DFT results

Crystal	System	Theory	Remark	Ionization potential [eV]
Sn3Se4S2	two-dimensional crystal, uniaxial strain of +2% in the sheet plane, transverse to the shortest primitive vector	HSE06@PBE	-	6.80
W2SeTe3	two-dimensional crystal, uniaxial strain of +3% in the sheet plane, transverse to the shortest primitive vector	DFT (LDA)	doubtful	4.95